Q: What does r²SCAN give for LaMg3Ru (Pnma)?
A: The net magnetization is 0.00 μ_B/atom.

Q: What does r²SCAN+rVV10 give for SnCdLi$_2$Te$_4$ (I$\bar{4}$, tetragonal)?
A: The net magnetization is 0.00 μ_B/atom.

Task: estimate the r²SCAN result for InPd$_5$Mn$_2$ (Pbam, orthorhombic).
Answer: net magnetization 1.17 μ_B/atom

Q: What does r²SCAN+rVV10 give for AgBi24Sb7Se48 (Cm)?
A: The net magnetization is 0.00 μ_B/atom.